Calculations on CaO with r2SCAN+rVV10 yield a lattice thermal conductivity along a at 300 K by the Boltzmann equation in r2SCAN of 31.83 W/(m K), a lattice thermal conductivity along b at 300 K by the Boltzmann equation in r2SCAN of 31.83 W/(m K), a lattice thermal conductivity along c at 300 K by the Boltzmann equation in r2SCAN of 31.83 W/(m K), a free path beyond which half of the heat is carried at 300 K by the Boltzmann equation in r2SCAN of 34.7 nm, a mean lattice thermal conductivity with one isotope of each element at 300 K by the Boltzmann equation in r2SCAN of 33.38 W/(m K) and a share of the heat-carrying phonons' scattering that is by four-phonon collisions at 300 K by the Boltzmann equation in r2SCAN of 9.7 %. In experiments on it, the thermal conductivity is 14 W/(m K) (ceramic, pore-free) and the thermal conductivity is 13.9 W/(m K) (ceramic, pore-free).
Calculations on ZnCd2MgO4 [No. 74] with r2SCAN yield a lattice thermal conductivity along a at 300 K by the Boltzmann equation in r2SCAN of 5.26 W/(m K), a lattice thermal conductivity along b at 300 K by the Boltzmann equation in r2SCAN of 5.00 W/(m K), a lattice thermal conductivity along c at 300 K by the Boltzmann equation in r2SCAN of 4.76 W/(m K), a free path beyond which half of the heat is carried at 300 K by the Boltzmann equation in r2SCAN of 41.1 nm, a mean lattice thermal conductivity with one isotope of each element at 300 K by the Boltzmann equation in r2SCAN of 5.04 W/(m K) and a share of the heat-carrying phonons' scattering that is by four-phonon collisions at 300 K by the Boltzmann equation in r2SCAN of 11.1 %.
With r2SCAN, we obtain for BaGeTeO6 [No. 149] a lattice thermal conductivity along a at 300 K by the Boltzmann equation in r2SCAN of 10.01 W/(m K), a lattice thermal conductivity along b at 300 K by the Boltzmann equation in r2SCAN of 10.01 W/(m K), a lattice thermal conductivity along c at 300 K by the Boltzmann equation in r2SCAN of 4.52 W/(m K), a free path beyond which half of the heat is carried at 300 K by the Boltzmann equation in r2SCAN of 27.3 nm, a mean lattice thermal conductivity with one isotope of each element at 300 K by the Boltzmann equation in r2SCAN of 8.32 W/(m K) and a share of the heat-carrying phonons' scattering that is by four-phonon collisions at 300 K by the Boltzmann equation in r2SCAN of 6.5 %.
Calculations on otavite (CdCO3) with r2SCAN yield a lattice thermal conductivity along a at 300 K by the Boltzmann equation in r2SCAN of 4.48 W/(m K), a lattice thermal conductivity along b at 300 K by the Boltzmann equation in r2SCAN of 4.48 W/(m K), a lattice thermal conductivity along c at 300 K by the Boltzmann equation in r2SCAN of 4.10 W/(m K), a free path beyond which half of the heat is carried at 300 K by the Boltzmann equation in r2SCAN of 16.1 nm, a mean lattice thermal conductivity with one isotope of each element at 300 K by the Boltzmann equation in r2SCAN of 4.40 W/(m K) and a share of the heat-carrying phonons' scattering that is by four-phonon collisions at 300 K by the Boltzmann equation in r2SCAN of 16.2 %.
With r2SCAN, we obtain for SnBeAg2Te4 [No. 121] (remark: without scattering by electrons) a lattice thermal conductivity along a at 300 K by the Boltzmann equation in r2SCAN of 2.38 W/(m K), a lattice thermal conductivity along b at 300 K by the Boltzmann equation in r2SCAN of 2.38 W/(m K), a lattice thermal conductivity along c at 300 K by the Boltzmann equation in r2SCAN of 1.73 W/(m K), a mean lattice thermal conductivity with one isotope of each element at 300 K by the Boltzmann equation in r2SCAN of 2.18 W/(m K) and a lattice thermal conductivity in its best direction at 300 K by the Boltzmann equation in r2SCAN of 2.38 W/(m K).
With r2SCAN, we obtain for MgScCrS4 [Imma] (remark: without scattering by spins) a lattice thermal conductivity along a at 300 K by the Boltzmann equation in r2SCAN of 13.96 W/(m K), a lattice thermal conductivity along b at 300 K by the Boltzmann equation in r2SCAN of 13.21 W/(m K), a lattice thermal conductivity along c at 300 K by the Boltzmann equation in r2SCAN of 13.09 W/(m K), a mean lattice thermal conductivity with one isotope of each element at 300 K by the Boltzmann equation in r2SCAN of 13.53 W/(m K) and a lattice thermal conductivity in its best direction at 300 K by the Boltzmann equation in r2SCAN of 13.96 W/(m K).
With r2SCAN, we obtain for calcite LuBO3 [R-3c] a lattice thermal conductivity along a at 300 K by the Boltzmann equation in r2SCAN of 8.58 W/(m K), a lattice thermal conductivity along b at 300 K by the Boltzmann equation in r2SCAN of 8.58 W/(m K), a lattice thermal conductivity along c at 300 K by the Boltzmann equation in r2SCAN of 9.43 W/(m K), a free path beyond which half of the heat is carried at 300 K by the Boltzmann equation in r2SCAN of 52.0 nm, a mean lattice thermal conductivity with one isotope of each element at 300 K by the Boltzmann equation in r2SCAN of 8.99 W/(m K) and a share of the heat-carrying phonons' scattering that is by four-phonon collisions at 300 K by the Boltzmann equation in r2SCAN of 5.0 %.
Calculations on GeSiO3 [No. 148] with r2SCAN+rVV10 yield a lattice thermal conductivity along a at 300 K by the Boltzmann equation in r2SCAN of 28.16 W/(m K), a lattice thermal conductivity along b at 300 K by the Boltzmann equation in r2SCAN of 28.16 W/(m K), a lattice thermal conductivity along c at 300 K by the Boltzmann equation in r2SCAN of 6.42 W/(m K), a free path beyond which half of the heat is carried at 300 K by the Boltzmann equation in r2SCAN of 91.2 nm, a mean lattice thermal conductivity with one isotope of each element at 300 K by the Boltzmann equation in r2SCAN of 21.37 W/(m K) and a share of the heat-carrying phonons' scattering that is by four-phonon collisions at 300 K by the Boltzmann equation in r2SCAN of 2.5 %.
With r2SCAN+rVV10, we obtain for SnGaAgS4 [No. 82] a lattice thermal conductivity along a at 300 K by the Boltzmann equation in r2SCAN of 2.56 W/(m K), a lattice thermal conductivity along b at 300 K by the Boltzmann equation in r2SCAN of 2.56 W/(m K), a lattice thermal conductivity along c at 300 K by the Boltzmann equation in r2SCAN of 2.63 W/(m K), a free path beyond which half of the heat is carried at 300 K by the Boltzmann equation in r2SCAN of 48.7 nm, a mean lattice thermal conductivity with one isotope of each element at 300 K by the Boltzmann equation in r2SCAN of 2.61 W/(m K) and a share of the heat-carrying phonons' scattering that is by four-phonon collisions at 300 K by the Boltzmann equation in r2SCAN of 24.4 %.
Calculations on delafossite CuYO2 [No. 166] with r2SCAN yield a lattice thermal conductivity along a at 300 K by the Boltzmann equation in r2SCAN of 18.17 W/(m K), a lattice thermal conductivity along b at 300 K by the Boltzmann equation in r2SCAN of 18.17 W/(m K), a lattice thermal conductivity along c at 300 K by the Boltzmann equation in r2SCAN of 25.25 W/(m K), a free path beyond which half of the heat is carried at 300 K by the Boltzmann equation in r2SCAN of 133.4 nm, a mean lattice thermal conductivity with one isotope of each element at 300 K by the Boltzmann equation in r2SCAN of 20.88 W/(m K) and a share of the heat-carrying phonons' scattering that is by four-phonon collisions at 300 K by the Boltzmann equation in r2SCAN of 14.3 %.
With r2SCAN+rVV10, we obtain for Mg2TeS [No. 160] a lattice thermal conductivity along a at 300 K by the Boltzmann equation in r2SCAN of 12.86 W/(m K), a lattice thermal conductivity along b at 300 K by the Boltzmann equation in r2SCAN of 12.86 W/(m K), a lattice thermal conductivity along c at 300 K by the Boltzmann equation in r2SCAN of 8.34 W/(m K), a free path beyond which half of the heat is carried at 300 K by the Boltzmann equation in r2SCAN of 53.2 nm, a mean lattice thermal conductivity with one isotope of each element at 300 K by the Boltzmann equation in r2SCAN of 11.98 W/(m K) and a share of the heat-carrying phonons' scattering that is by four-phonon collisions at 300 K by the Boltzmann equation in r2SCAN of 13.8 %.
With r2SCAN, we obtain for InNbO4 [P2/c] a lattice thermal conductivity along a at 300 K by the Boltzmann equation in r2SCAN of 10.18 W/(m K), a lattice thermal conductivity along b at 300 K by the Boltzmann equation in r2SCAN of 6.83 W/(m K), a lattice thermal conductivity along c at 300 K by the Boltzmann equation in r2SCAN of 12.28 W/(m K), a free path beyond which half of the heat is carried at 300 K by the Boltzmann equation in r2SCAN of 37.4 nm, a mean lattice thermal conductivity with one isotope of each element at 300 K by the Boltzmann equation in r2SCAN of 9.78 W/(m K) and a share of the heat-carrying phonons' scattering that is by four-phonon collisions at 300 K by the Boltzmann equation in r2SCAN of 4.2 %.